Relaxed structures from a DFT study of these cases, among others:
- the reaction H(surface) + HF(g) → F(surface) + H2(g) on diamond(111), with one H on each top C atom, after replacing 1.1 H per nm² by F
- the reaction H(surface) + 1/2 F2(g) → F(surface) + 1/2 H2(g) on diamond(111), with one H on each top C atom, after replacing 1.1 H per nm² by F
- the removal of one surface atom as CF(g) on diamond(111), with one H on each top C atom, after replacing 1.1 H per nm² by F
- the removal of one surface atom as CH(g) on diamond(111), with one H on each top C atom
- the reaction H(surface) + HF(g) → F(surface) + H2(g) on diamond(111), with one H on each top C atom, after replacing 4.6 H per nm² by F
- the reaction H(surface) + 1/2 F2(g) → F(surface) + 1/2 H2(g) on diamond(111), with one H on each top C atom, after replacing 4.6 H per nm² by F
- the removal of one surface atom as CF(g) on diamond(111), with one H on each top C atom, after replacing 4.6 H per nm² by F
- the removal of one surface atom as CF2(g) on diamond(111), with one H on each top C atom, after replacing 4.6 H per nm² by F

They can include metastable forms and reference structures, such as a clean host or a free molecule. Learned potentials proposed many of the starting structures, and made any amorphous part.

The surface at one coverage (C96FH31), relaxed in r2SCAN+rVV10 with the first 48 atoms held:
128
Lattice="10.0616 0 0 -5.0308 8.7136 0 0 0 26" pbc="T T F"
H 1.258 0.726 2
H 3.773 0.726 2
H 6.288 0.726 2
H 8.804 0.726 2
H 0 2.905 2
H 2.515 2.905 2
H 5.031 2.905 2
H 7.546 2.905 2
H -1.258 5.083 2
H 1.258 5.083 2
H 3.773 5.083 2
H 6.288 5.083 2
H -2.515 7.261 2
H 0 7.261 2
H 2.515 7.261 2
H 5.031 7.261 2
C 1.258 0.726 3.101
C 3.773 0.726 3.101
C 6.288 0.726 3.101
C 8.804 0.726 3.101
C 0 2.905 3.101
C 2.515 2.905 3.101
C 5.031 2.905 3.101
C 7.546 2.905 3.101
C -1.258 5.083 3.101
C 1.258 5.083 3.101
C 3.773 5.083 3.101
C 6.288 5.083 3.101
C -2.515 7.261 3.101
C 0 7.261 3.101
C 2.515 7.261 3.101
C 5.031 7.261 3.101
C 0 0 3.615
C 2.515 0 3.615
C 5.031 0 3.615
C 7.546 0 3.615
C -1.258 2.178 3.615
C 1.258 2.178 3.615
C 3.773 2.178 3.615
C 6.288 2.178 3.615
C -2.515 4.357 3.615
C 0 4.357 3.615
C 2.515 4.357 3.615
C 5.031 4.357 3.615
C -3.773 6.535 3.615
C -1.258 6.535 3.615
C 1.258 6.535 3.615
C 3.773 6.535 3.615
C 0 -0.001 5.156
C 2.515 0 5.155
C 5.031 0 5.155
C 7.546 0 5.155
C -1.258 2.178 5.155
C 1.258 2.178 5.155
C 3.773 2.178 5.155
C 6.288 2.178 5.155
C -2.516 4.357 5.156
C 0 4.357 5.155
C 2.516 4.357 5.156
C 5.031 4.357 5.155
C -3.773 6.535 5.155
C -1.258 6.535 5.155
C 1.258 6.535 5.155
C 3.773 6.535 5.155
C 0 1.453 5.666
C 2.516 1.452 5.668
C 5.031 1.452 5.668
C 7.546 1.452 5.668
C -1.257 3.63 5.666
C 1.257 3.63 5.666
C 3.773 3.631 5.668
C 6.288 3.631 5.668
C -2.515 5.809 5.668
C 0 5.809 5.668
C 2.515 5.809 5.668
C 5.031 5.809 5.668
C -3.773 7.987 5.668
C -1.258 7.987 5.668
C 1.258 7.987 5.668
C 3.773 7.987 5.668
C 0 1.448 7.216
C 2.516 1.452 7.215
C 5.031 1.452 7.215
C 7.545 1.452 7.215
C -1.261 3.633 7.216
C 1.261 3.633 7.216
C 3.773 3.631 7.215
C 6.289 3.631 7.215
C -2.515 5.809 7.215
C 0 5.81 7.215
C 2.515 5.809 7.215
C 5.031 5.809 7.215
C -3.773 7.988 7.215
C -1.258 7.987 7.215
C 1.258 7.987 7.215
C 3.773 7.988 7.215
C 1.261 0.726 7.706
C 3.774 0.726 7.702
C 6.288 0.726 7.702
C 8.801 0.726 7.706
C 0 2.905 7.681
C 2.517 2.902 7.706
C 5.031 2.904 7.702
C 7.544 2.902 7.706
C -1.257 5.086 7.706
C 1.256 5.086 7.706
C 3.773 5.083 7.703
C 6.289 5.083 7.703
C -2.515 7.261 7.703
C 0 7.262 7.702
C 2.515 7.261 7.703
C 5.031 7.261 7.703
H 1.26 0.724 8.806
H 3.773 0.726 8.806
H 6.289 0.726 8.806
H 8.801 0.724 8.807
H 2.518 2.903 8.806
H 5.031 2.905 8.806
H 7.543 2.903 8.807
H -1.258 5.086 8.807
H 1.258 5.087 8.807
H 3.772 5.082 8.806
H 6.289 5.082 8.806
H -2.516 7.261 8.806
H 0 7.261 8.806
H 2.515 7.261 8.806
H 5.031 7.262 8.806
F 0 2.905 9.104

The surface at one coverage (C96F4H28), relaxed in r2SCAN+rVV10 with the first 48 atoms held:
128
Lattice="10.0616 0 0 -5.0308 8.7136 0 0 0 26" pbc="T T F"
H 1.258 0.726 2
H 3.773 0.726 2
H 6.288 0.726 2
H 8.804 0.726 2
H 0 2.905 2
H 2.515 2.905 2
H 5.031 2.905 2
H 7.546 2.905 2
H -1.258 5.083 2
H 1.258 5.083 2
H 3.773 5.083 2
H 6.288 5.083 2
H -2.515 7.261 2
H 0 7.261 2
H 2.515 7.261 2
H 5.031 7.261 2
C 1.258 0.726 3.101
C 3.773 0.726 3.101
C 6.288 0.726 3.101
C 8.804 0.726 3.101
C 0 2.905 3.101
C 2.515 2.905 3.101
C 5.031 2.905 3.101
C 7.546 2.905 3.101
C -1.258 5.083 3.101
C 1.258 5.083 3.101
C 3.773 5.083 3.101
C 6.288 5.083 3.101
C -2.515 7.261 3.101
C 0 7.261 3.101
C 2.515 7.261 3.101
C 5.031 7.261 3.101
C 0 0 3.615
C 2.515 0 3.615
C 5.031 0 3.615
C 7.546 0 3.615
C -1.258 2.178 3.615
C 1.258 2.178 3.615
C 3.773 2.178 3.615
C 6.288 2.178 3.615
C -2.515 4.357 3.615
C 0 4.357 3.615
C 2.515 4.357 3.615
C 5.031 4.357 3.615
C -3.773 6.535 3.615
C -1.258 6.535 3.615
C 1.258 6.535 3.615
C 3.773 6.535 3.615
C 0.001 0 5.154
C 2.515 0 5.156
C 5.031 0.001 5.154
C 7.546 0 5.155
C -1.258 2.179 5.154
C 1.257 2.178 5.155
C 3.774 2.178 5.154
C 6.288 2.178 5.156
C -2.515 4.357 5.154
C 0 4.357 5.156
C 2.515 4.357 5.154
C 5.031 4.357 5.155
C -3.773 6.536 5.154
C -1.258 6.535 5.155
C 1.258 6.535 5.154
C 3.773 6.535 5.156
C -0.001 1.452 5.667
C 2.516 1.453 5.667
C 5.031 1.452 5.669
C 7.547 1.452 5.667
C -1.258 3.631 5.669
C 1.259 3.63 5.667
C 3.772 3.63 5.667
C 6.289 3.632 5.667
C -2.517 5.808 5.667
C 0 5.81 5.667
C 2.516 5.809 5.669
C 5.032 5.809 5.667
C -3.773 7.988 5.669
C -1.257 7.987 5.667
C 1.256 7.987 5.667
C 3.773 7.989 5.667
C 2.515 1.448 7.215
C 0.003 1.454 7.215
C 5.032 1.453 7.214
C 7.542 1.454 7.215
C -1.256 3.631 7.214
C 1.254 3.632 7.215
C 3.776 3.632 7.215
C 6.288 3.626 7.215
C -2.513 5.811 7.215
C 0 5.805 7.215
C 2.517 5.81 7.214
C 5.027 5.811 7.215
C -3.772 7.988 7.214
C -1.262 7.989 7.215
C 1.26 7.989 7.215
C 3.773 7.983 7.215
C 1.257 0.724 7.71
C 3.777 0.728 7.71
C 6.286 0.726 7.71
C 8.804 0.726 7.683
C -0.002 2.905 7.71
C 2.515 2.904 7.683
C 5.03 2.902 7.71
C 7.55 2.907 7.71
C -1.259 5.081 7.71
C 1.261 5.085 7.71
C 3.771 5.083 7.71
C 6.288 5.083 7.683
C -2.518 7.262 7.71
C 0 7.261 7.683
C 2.514 7.259 7.71
C 5.035 7.263 7.71
H 1.258 0.724 8.807
H 3.775 0.727 8.807
H 6.286 0.728 8.807
H -0.002 2.906 8.807
H 5.031 2.902 8.807
H 7.548 2.906 8.807
H -1.257 5.08 8.807
H 1.26 5.084 8.807
H 3.771 5.085 8.807
H -2.518 7.263 8.807
H 2.516 7.259 8.807
H 5.033 7.262 8.807
F 8.803 0.726 9.099
F 2.515 2.904 9.099
F 6.288 5.083 9.099
F 0 7.261 9.099

The surface at one coverage (C96F8H24), relaxed in r2SCAN+rVV10 with the first 48 atoms held:
128
Lattice="10.0616 0 0 -5.0308 8.7136 0 0 0 26" pbc="T T F"
H 1.258 0.726 2
H 3.773 0.726 2
H 6.288 0.726 2
H 8.804 0.726 2
H 0 2.905 2
H 2.515 2.905 2
H 5.031 2.905 2
H 7.546 2.905 2
H -1.258 5.083 2
H 1.258 5.083 2
H 3.773 5.083 2
H 6.288 5.083 2
H -2.515 7.261 2
H 0 7.261 2
H 2.515 7.261 2
H 5.031 7.261 2
C 1.258 0.726 3.101
C 3.773 0.726 3.101
C 6.288 0.726 3.101
C 8.804 0.726 3.101
C 0 2.905 3.101
C 2.515 2.905 3.101
C 5.031 2.905 3.101
C 7.546 2.905 3.101
C -1.258 5.083 3.101
C 1.258 5.083 3.101
C 3.773 5.083 3.101
C 6.288 5.083 3.101
C -2.515 7.261 3.101
C 0 7.261 3.101
C 2.515 7.261 3.101
C 5.031 7.261 3.101
C 0 0 3.615
C 2.515 0 3.615
C 5.031 0 3.615
C 7.546 0 3.615
C -1.258 2.178 3.615
C 1.258 2.178 3.615
C 3.773 2.178 3.615
C 6.288 2.178 3.615
C -2.515 4.357 3.615
C 0 4.357 3.615
C 2.515 4.357 3.615
C 5.031 4.357 3.615
C -3.773 6.535 3.615
C -1.258 6.535 3.615
C 1.258 6.535 3.615
C 3.773 6.535 3.615
C 0 0.001 5.155
C 2.515 0 5.155
C 5.031 0 5.155
C 7.546 -0.001 5.155
C -1.258 2.178 5.155
C 1.258 2.179 5.155
C 3.773 2.178 5.155
C 6.289 2.179 5.155
C -2.515 4.357 5.155
C 0 4.356 5.155
C 2.516 4.357 5.155
C 5.031 4.356 5.155
C -3.774 6.535 5.155
C -1.257 6.536 5.155
C 1.258 6.535 5.155
C 3.773 6.536 5.155
C 0 1.453 5.667
C 2.515 1.452 5.667
C 5.032 1.454 5.669
C 7.545 1.45 5.669
C -1.258 3.631 5.667
C 1.259 3.633 5.669
C 3.772 3.629 5.669
C 6.288 3.631 5.667
C -2.514 5.811 5.669
C -0.001 5.807 5.669
C 2.515 5.809 5.667
C 5.03 5.809 5.667
C -3.774 7.985 5.669
C -1.258 7.988 5.667
C 1.257 7.987 5.667
C 3.774 7.989 5.669
C 2.514 1.446 7.211
C 0.005 1.457 7.211
C 5.028 1.451 7.221
C 7.546 1.455 7.221
C -1.259 3.624 7.211
C 1.255 3.63 7.221
C 3.773 3.634 7.221
C 6.294 3.635 7.211
C -2.518 5.808 7.221
C 0 5.812 7.221
C 2.521 5.813 7.211
C 5.03 5.802 7.211
C -3.774 7.99 7.221
C -1.253 7.992 7.211
C 1.256 7.981 7.211
C 3.77 7.986 7.221
C 1.255 0.728 7.717
C 3.771 0.727 7.717
C 6.286 0.717 7.698
C 8.811 0.733 7.698
C -0.002 2.906 7.717
C 2.513 2.895 7.698
C 5.038 2.911 7.698
C 7.544 2.906 7.717
C -1.26 5.073 7.698
C 1.265 5.09 7.698
C 3.771 5.084 7.717
C 6.286 5.084 7.717
C -2.508 7.268 7.698
C -0.002 7.263 7.717
C 2.513 7.263 7.717
C 5.029 7.252 7.698
H 1.255 0.731 8.809
H 3.767 0.726 8.809
H -0.006 2.905 8.809
H 7.543 2.909 8.809
H 3.77 5.088 8.809
H 6.283 5.083 8.809
H -0.003 7.266 8.809
H 2.51 7.262 8.809
F 6.264 0.676 9.092
F 8.835 0.772 9.092
F 2.491 2.855 9.092
F 5.062 2.95 9.092
F -1.282 5.033 9.092
F 1.288 5.129 9.092
F 5.006 7.212 9.092
F -2.485 7.307 9.092

The surface at one coverage (C96F12H20), relaxed in r2SCAN+rVV10 with the first 48 atoms held:
128
Lattice="10.0616 0 0 -5.0308 8.7136 0 0 0 26" pbc="T T F"
H 1.258 0.726 2
H 3.773 0.726 2
H 6.288 0.726 2
H 8.804 0.726 2
H 0 2.905 2
H 2.515 2.905 2
H 5.031 2.905 2
H 7.546 2.905 2
H -1.258 5.083 2
H 1.258 5.083 2
H 3.773 5.083 2
H 6.288 5.083 2
H -2.515 7.261 2
H 0 7.261 2
H 2.515 7.261 2
H 5.031 7.261 2
C 1.258 0.726 3.101
C 3.773 0.726 3.101
C 6.288 0.726 3.101
C 8.804 0.726 3.101
C 0 2.905 3.101
C 2.515 2.905 3.101
C 5.031 2.905 3.101
C 7.546 2.905 3.101
C -1.258 5.083 3.101
C 1.258 5.083 3.101
C 3.773 5.083 3.101
C 6.288 5.083 3.101
C -2.515 7.261 3.101
C 0 7.261 3.101
C 2.515 7.261 3.101
C 5.031 7.261 3.101
C 0 0 3.615
C 2.515 0 3.615
C 5.031 0 3.615
C 7.546 0 3.615
C -1.258 2.178 3.615
C 1.258 2.178 3.615
C 3.773 2.178 3.615
C 6.288 2.178 3.615
C -2.515 4.357 3.615
C 0 4.357 3.615
C 2.515 4.357 3.615
C 5.031 4.357 3.615
C -3.773 6.535 3.615
C -1.258 6.535 3.615
C 1.258 6.535 3.615
C 3.773 6.535 3.615
C 0 0 5.155
C 2.515 0 5.155
C 5.031 0 5.155
C 7.546 0 5.155
C -1.258 2.179 5.155
C 1.257 2.178 5.155
C 3.774 2.179 5.155
C 6.288 2.178 5.155
C -2.515 4.357 5.155
C 0 4.357 5.155
C 2.516 4.357 5.155
C 5.03 4.357 5.155
C -3.773 6.535 5.155
C -1.258 6.535 5.155
C 1.258 6.535 5.155
C 3.773 6.535 5.155
C 0 1.451 5.669
C 2.516 1.452 5.668
C 5.03 1.453 5.669
C 7.547 1.453 5.667
C -1.259 3.631 5.669
C 1.258 3.631 5.667
C 3.773 3.63 5.669
C 6.289 3.631 5.668
C -2.516 5.808 5.669
C 0 5.809 5.668
C 2.514 5.809 5.669
C 5.031 5.809 5.667
C -3.774 7.988 5.669
C -1.257 7.988 5.667
C 1.258 7.987 5.669
C 3.774 7.988 5.668
C 5.036 1.449 7.216
C 7.541 1.449 7.21
C 0 1.458 7.216
C 2.516 1.452 7.219
C -1.253 3.628 7.216
C 1.253 3.628 7.21
C 3.773 3.636 7.216
C 6.289 3.631 7.219
C -2.516 5.815 7.216
C 0 5.809 7.219
C 2.52 5.806 7.216
C 5.026 5.806 7.21
C -3.768 7.984 7.216
C -1.263 7.985 7.21
C 1.258 7.993 7.216
C 3.773 7.988 7.219
C 1.255 0.724 7.709
C 3.776 0.723 7.707
C 6.29 0.727 7.723
C 8.803 0.731 7.707
C 0.001 2.905 7.723
C 2.514 2.909 7.707
C 5.028 2.903 7.709
C 7.549 2.901 7.707
C -1.261 5.081 7.709
C 1.261 5.08 7.707
C 3.774 5.084 7.723
C 6.287 5.088 7.707
C -2.514 7.262 7.724
C -0.001 7.266 7.707
C 2.512 7.26 7.709
C 5.034 7.258 7.707
H 6.293 0.729 8.815
H 0.004 2.907 8.815
H 3.777 5.085 8.815
H -2.511 7.264 8.815
F 1.256 0.725 9.085
F 3.786 0.701 9.083
F 8.788 0.75 9.083
F 2.5 2.928 9.083
F 5.029 2.904 9.085
F 7.559 2.879 9.082
F -1.26 5.082 9.085
F 1.27 5.058 9.083
F 6.273 5.107 9.083
F 5.043 7.236 9.083
F -0.016 7.285 9.083
F 2.514 7.26 9.085

The surface at one coverage (C96F16H16), relaxed in r2SCAN+rVV10 with the first 48 atoms held:
128
Lattice="10.0616 0 0 -5.0308 8.7136 0 0 0 26" pbc="T T F"
H 1.258 0.726 2
H 3.773 0.726 2
H 6.288 0.726 2
H 8.804 0.726 2
H 0 2.905 2
H 2.515 2.905 2
H 5.031 2.905 2
H 7.546 2.905 2
H -1.258 5.083 2
H 1.258 5.083 2
H 3.773 5.083 2
H 6.288 5.083 2
H -2.515 7.261 2
H 0 7.261 2
H 2.515 7.261 2
H 5.031 7.261 2
C 1.258 0.726 3.101
C 3.773 0.726 3.101
C 6.288 0.726 3.101
C 8.804 0.726 3.101
C 0 2.905 3.101
C 2.515 2.905 3.101
C 5.031 2.905 3.101
C 7.546 2.905 3.101
C -1.258 5.083 3.101
C 1.258 5.083 3.101
C 3.773 5.083 3.101
C 6.288 5.083 3.101
C -2.515 7.261 3.101
C 0 7.261 3.101
C 2.515 7.261 3.101
C 5.031 7.261 3.101
C 0 0 3.615
C 2.515 0 3.615
C 5.031 0 3.615
C 7.546 0 3.615
C -1.258 2.178 3.615
C 1.258 2.178 3.615
C 3.773 2.178 3.615
C 6.288 2.178 3.615
C -2.515 4.357 3.615
C 0 4.357 3.615
C 2.515 4.357 3.615
C 5.031 4.357 3.615
C -3.773 6.535 3.615
C -1.258 6.535 3.615
C 1.258 6.535 3.615
C 3.773 6.535 3.615
C 0 0 5.154
C 2.516 0 5.154
C 5.031 0 5.154
C 7.546 0 5.154
C -1.258 2.179 5.155
C 1.258 2.179 5.155
C 3.773 2.179 5.155
C 6.289 2.179 5.154
C -2.515 4.357 5.154
C 0 4.357 5.154
C 2.516 4.357 5.155
C 5.031 4.357 5.155
C -3.773 6.535 5.155
C -1.258 6.535 5.154
C 1.258 6.535 5.154
C 3.773 6.535 5.154
C 0 1.452 5.668
C 2.516 1.452 5.668
C 5.031 1.452 5.668
C 7.546 1.452 5.668
C -1.258 3.631 5.668
C 1.258 3.631 5.668
C 3.773 3.631 5.668
C 6.289 3.631 5.668
C -2.515 5.809 5.668
C 0 5.809 5.668
C 2.516 5.809 5.668
C 5.031 5.809 5.668
C -3.773 7.987 5.668
C -1.258 7.987 5.668
C 1.258 7.988 5.668
C 3.773 7.987 5.668
C 0 1.452 7.213
C 2.516 1.452 7.213
C 5.031 1.452 7.213
C 7.546 1.452 7.213
C -1.257 3.631 7.213
C 1.258 3.631 7.213
C 3.773 3.631 7.213
C 6.289 3.631 7.213
C -2.515 5.809 7.213
C 0 5.809 7.213
C 2.516 5.809 7.213
C 5.031 5.809 7.213
C -3.773 7.988 7.213
C -1.257 7.988 7.213
C 1.258 7.988 7.213
C 3.773 7.987 7.213
C 1.258 0.726 7.716
C 3.773 0.726 7.716
C 6.289 0.726 7.716
C 8.804 0.726 7.716
C 0 2.905 7.716
C 2.516 2.905 7.716
C 5.031 2.905 7.716
C 7.546 2.905 7.716
C -1.258 5.083 7.716
C 1.258 5.083 7.716
C 3.773 5.083 7.716
C 6.289 5.083 7.716
C -2.515 7.261 7.716
C 0 7.261 7.716
C 2.516 7.261 7.716
C 5.031 7.261 7.716
F 1.258 0.726 9.078
F 3.773 0.726 9.078
F 6.289 0.726 9.078
F 8.804 0.726 9.078
F 0 2.905 9.078
F 2.516 2.905 9.078
F 5.031 2.905 9.078
F 7.546 2.905 9.078
F -1.258 5.083 9.078
F 1.258 5.083 9.078
F 3.773 5.083 9.078
F 6.289 5.083 9.078
F -2.515 7.261 9.078
F 0 7.261 9.078
F 2.516 7.261 9.078
F 5.031 7.261 9.078
